amorphous InGaZnO$_{4}$, metal atom (of those within 4 Å) whose 1s level changes most at an O vacancy (charge +2)
functional: LAK on r2SCAN geometries
remark: such values missed their lab check; a learned potential made the glass; some sites include a lasting rearrangement of the glass
arithmetic mean of the unsigned ⁶⁷Zn quadrupole couplings C_Q (eQV_zz/h) at 36 such zinc sites: 36.5 MHz
⁶⁷Zn NMR quadrupolar coupling magnitude abs(C_Q), lowest of 36 Zn sites: 11.2 MHz
highest absolute value of C_Q(⁶⁷Zn) across 36 Zn-occupied sites: 59.3 MHz
SD (1σ) of abs(C_Q) for ⁶⁷Zn over 36 Zn sites: 14.4 MHz
⁶⁷Zn NQCC magnitude abs(C_Q), averaged over the 13 sites where it is bonded to 3 O: 51.4 MHz
⁶⁷Zn NQCC magnitude abs(C_Q), averaged over the 23 sites where it is bonded to 4 O: 28.2 MHz

amorphous indium gallium oxide with an atomic In:Ga ratio of 1:1, In atom (bonded to 6 O at 2.00 to 2.60 Å), sample 8, generated by quenching, no defect introduced
functional: LAK on r2SCAN geometries
remark: such values missed their lab check, which had only other elements; a learned potential made the glass
C_Q (e²qQ/h) of ¹¹⁵In: -416 MHz

(101) surface of α-cristobalite SiO$_{2}$ with 4.9 Q³ silanols/nm², band of the bend of CH bonded to two C and O (2 modes per cell) at the reacting site after the step O-HfCl3* + iPrOH → O-HfCl2(OiPr)* + HCl (earlier: HfCl4 binds at O-H and loses Cl as HCl), 1.6 nm² per periodic cell
functional: r2SCAN+rVV10
remark: the product may have lower forms
weight of the assigned motion in the band: 69 %

single Ta_N substitution 0.8 Å below the N-terminated (10$\bar{1}$1) surface of ε-TaN, off-site relaxation of Ta
functional: rev-vdW-DF2
h_Ta above the clean-surface top atomic plane: 0.58 Å
Δr(Ta) relative to the lattice site: 1.52 Å
shortest d(Ta–N): 2.07 Å
Ta–Ta separation to the closest tantalum atom: 2.66 Å
QTAIM charge of Ta: 0.19 e
largest atomic displacement in the host lattice: 0.23 Å

interfacial diffusion of H at the Mo(110)/TaN(0001) coincidence interface with Ta-terminated WC-type TaN, periodic interface cell with 15:14 surface cells, 0.4° between the lattices, TaN strain 1.4% × -0.7%
functional: r2SCAN meta-GGA
remark: this method missed its lab check; an idealized interface
activation energy for migration of interstitial H along [$\bar{1}$11]: 0.74 eV
activation energy for migration of interstitial H along [1$\bar{1}$2]: 0.71 eV

amorphous indium hafnium oxide (In:Hf = 5:1 in atomic ratio) with interstitial hydrogen, q = -1, hydroxyl site: O coordinated by In (2.15 Å), In (2.27 Å), next O 2.26 Å away from H
functional: r2SCAN meta-GGA
remark: a learned potential made the glass; this method's wavenumbers just missed their lab check
calculated harmonic O-H stretch frequency: 3730 cm^-1
R_O-H: 0.966 Å
net atomic charge of H from Bader analysis: 0.56 e

alpha-Al$_{2}$O$_{3}$ [#167], Zr at the Al position paired with N at the O position, charge -1, spin 1/2, about C1 symmetry, nucleus: O with 3 Al at 1.79 to 1.99 Å and 1 Zr at 2.09 Å, 2.09 Å from the atom with the most spin
functional: r2SCAN on HSE06 geometries
¹⁷O quadrupole coupling constant: -2.47 MHz
spin density integrated over the atom's Voronoi cell: 0.065 electrons

tetragonal O$_{3}$SrTi, vanadium at the Ti position, total spin moment of 0 μB in the +1 charge state and 1 μB in the 0 charge state
functional: r2SCAN + one-dimensional multiphonon theory with HSE06 coupling
remark: the carrier changes its orbital on the way; depends on the cell's size; may include a distortion of the host itself; such values missed their lab check badly, and real capture can be far faster
direct multiphonon hole capture cross-section at 300 K, charge state 0: 3.4e-18 cm²

the aqueous cleavage of the Si-O bond of SiH2(OSiH3)-OSiH3 (a cluster model of hydrogen silsesquioxane) by F⁻, 3 further explicit waters, etchant at 1 mol/L, associative path
functional: ωB97M-V/SMD//B3LYP-D4
remark: this method missed its lab check
E$_{el}$(reactant complex) − E$_{el}$(separated reactants): -40.6 kJ mol⁻¹
electronic energy of INT (adduct) relative to infinitely separated reactants: -55.4 kJ mol⁻¹
E$_{elec}$(PC) rel. to isolated reactants: -43.8 kJ mol⁻¹

aqueous H$_{2}$O$_{2}$ oxidation, with NH$_{3}$ participating, of the Ge–Si bond in a cluster mimicking SiGe (Ge(SiH$_{3}$)$_{3}$-SiH$_{3}$), 3 more explicit waters, c(etchant) = 1 mol/L, etchant preassembled, oxidation in multiple steps
functional: ωB97M-V/SMD//B3LYP-D4
remark: this method missed its lab check
G(reactant complex) − G(separated reactants) at 25 °C: 28.7 kJ mol⁻¹
ΔG of TS1 for Si-O bond formation at 25 °C with respect to the separate reactants: 61.0 kJ mol⁻¹
G$_{rel}$ of the first intermediate (uncleaved bond) at 25 °C, referenced to the free reactants: 51.0 kJ mol⁻¹
ΔG of TS2 vs. separated reactants (Ge–Si cleavage, 25 °C): 59.7 kJ mol⁻¹
relative Gibbs free energy of intermediate 2 at 25 °C (bond broken and not replaced, separated reactants = 0): 34.9 kJ mol⁻¹
Gibbs energy of the third transition state relative to the separated reactants (Ge-O forming and O-O breaking, 25 °C): 63.9 kJ mol⁻¹

initially bare hexagonal La2O3(0001), after replacing 1.7 O per nm² by 2 Br each, reaction O(surface) + 2 HBr(g) → 2 Br(surface) + H2O(g), 1.20 nm² cell
functional: HSE06//r2SCAN+rVV10
remark: not checked against measurements
average reaction energy from zero to this coverage: -2.69 eV
mean energy of reaction for raising the coverage from 0.8 per nm² to this value: -2.70 eV

CCCHCHCO* → CCHCHCC* + O* on Rh(100)
functional: r2SCAN+rVV10//rev-vdW-DF2
remark: the same calculation in rev-vdW-DF2 missed its lab check
E$_{TS}$ − E$_{IS}$, with the adsorbed reactant as initial state: 1.25 eV

the gas-phase abstraction Cu(P(CH3)3)(acac) + H → Cu(CH3C(O)CHC(CH2)O)(P(CH3)3) + H2, acac: acetylacetonate
functional: PBE0-D3(BJ)//ωB97X-D3(BJ)
remark: the same calculation in ωB97M-V missed its lab check on transition metals' reaction enthalpies
ΔH$_{rxn}$ at 298 K: -35.3 kJ mol⁻¹

diamond cubic Si [#227], Na interstitial defect paired with substitutional Au, total spin moment of 1 μB in the +1 charge state and 0 μB in the 0 charge state
functional: HISS + one-dimensional multiphonon theory with HSE06 coupling
remark: the spin is unsure; from an extrapolated curve; such values missed their lab check badly, and real capture can be far faster
direct multiphonon hole capture cross-section at 300 K, charge state 0: 1e-15 cm²

gaseous SbCl2(NiPr2), name: dichloro(diisopropylamido)antimony
functional: ωB97M-V//ωB97X-D3(BJ)
proportion of N 2p character in the vertically ionised molecular orbital: 70 %
proportion of C 2p character in the vertically ionised molecular orbital: 15 %
proportion of Cl 3p character in the vertically ionised molecular orbital: 6 %
r$_{rms}$ (ionized orbital, vertical ionization): 1.7 Å

Re adatom on Zn(0001)
functional: RPBE
remark: the same calculation in r2SCAN+rVV10 missed its lab check on barriers; functionals disagree on its spin
lowest hopping diffusion barrier: 1.063 eV

w-AlN, Al vacancy paired with Si at the Al position, charge -1, spin 1/2, about C1 symmetry, nucleus: Al with 4 N at 1.86 to 1.89 Å, 1.88 Å from the atom with the most spin
functional: r2SCAN on HSE06 geometries
remark: the isotropic part lacks core polarization
²⁷Al isotropic hyperfine coupling constant: -25.6 MHz
axial part b of the aluminum-27 hyperfine interaction (A∥ = A$_{iso}$ + 2b): 1.14 MHz

Au [#225], N interstitial defect, in 1 bar NH$_{3}$ + 1 bar H$_{2}$, provided no compound precipitates
functional: r2SCAN+rVV10 on rescaled r2SCAN geometries
remark: the same calculation in r2SCAN missed its lab check on heats of solution
log₁₀ solubility of N (N/host atomic ratio) at 100 °C: -58.4
log₁₀ solubility of N (N/host atomic ratio) at 400 °C: -31.7
log₁₀ solubility of N (N/host atomic ratio) at 800 °C: -19.1

cubic diamond (C), substitutional Os, charge +1, spin 1/2, about D2d symmetry, nucleus: C with 4 C at 1.51 to 1.56 Å, 2.59 Å from the atom with the most spin, mean of 8 alike
functional: r2SCAN on HSE06 geometries
remark: another electronic state than HSE06's
spin density integrated over the atom's Voronoi cell: 0.024 electrons

2H-MoS$_{2}$, Ti at the Mo position, total spin moment of 0 μB in the 0 charge state and 1 μB in the -1 charge state
functional: r2SCAN meta-GGA
remark: such barriers missed their lab check, and real ones can be far lower
classical hole capture barrier at charge -1 from the configuration coordinate diagram: 0.27 eV
hole capture barrier from Marcus theory (initial charge state -1): 0.24 eV

breakdown of WO(C$_{2}$H$_{4}$)Cl$_{3}$ already adsorbed on tungsten (110) into WOCl$_{3}$* and C$_{2}$H$_{4}$*
functional: RPBE//rev-vdW-DF2
remark: only an estimate, as no saddle converged
E$_{TS}$ − E$_{IS}$, with the adsorbed reactant as initial state: 0.93 eV

In adatom on Hf(0001)
functional: RPBE
remark: the same calculation in r2SCAN+rVV10 missed its lab check on metal adatoms; the slab's magnetism may be an artefact
adatom binding energy relative to the free atom (negative = bound): -2.519 eV

GaP (110) surface, no adsorbates, etch step *GaBr + HBr(g) → *GaBr-Br + H (on 1 P), where Br is shared with Ga (HBr splitting its H-Br bond; once the site has reacted with 1 HBr), 1.25 nm² slab cell
functional: r2SCAN+rVV10
remark: not checked against measurements; the product is barely a minimum
energy change from the separated reactants to the product: -0.80 eV

zircon-type HfO$_{4}$Si, La at the Hf position paired with Al at the Si position, charge -1, spin 1/2, about C1 symmetry, nucleus: La with 8 O at 2.30 to 2.48 Å, part of the defect, 4.8 Å from the atom with the most spin
functional: DD-PBE0 on HSE06 geometries
remark: the isotropic part lacks core polarization
A$_{iso}$(¹³⁹La): 27.6 MHz
lanthanum-139 axial hyperfine parameter b (with A∥ = a + 2b): 11.0 MHz